First-principles data

TASK predicts that As-on-Al substitution close to the Al2O3/In0.5Ga0.5As(001) interface, In0.5Ga0.5As cation-terminated (5.8 Å into the amorphous Al2O3 from interface 1, the upper cation-terminated (001) face of In0.5Ga0.5As against Al2O3, at a site bonded to 5 O) (remark: one site in one model; one charge is only metastable; the same calculation in HSE06 missed its lab check) has a thermodynamic charge transition level ε(+2/+1) referenced to the In0.5Ga0.5As valence band maximum of 1.07 eV. HSE06 predicts that a missing arsenic atom near the interface of In0.5Ga0.5As coherently grown on InP(001) (9.6 Å from interface 2 on the In0.5Ga0.5As side, at a site with 2 Ga and 2 In nearest neighbours) (remark: one site in one model; one charge is only metastable; this method missed its lab check) has a thermodynamic charge transition level ε(+3/+1) referenced to the In0.5Ga0.5As valence band maximum of -0.26 eV, an E_CBM(In0.5Ga0.5As) − ε(+3/+1) of 0.78 eV, a thermodynamic charge transition level ε(+3/+1) referenced to the InP valence band maximum of 0.20 eV, an E_CBM(InP) − ε(+3/+1) of 1.12 eV, a thermodynamic charge transition level ε(+2/+1) referenced to the In0.5Ga0.5As valence band maximum of -0.55 eV and an E_CBM(In0.5Ga0.5As) − ε(+2/+1) of 1.07 eV.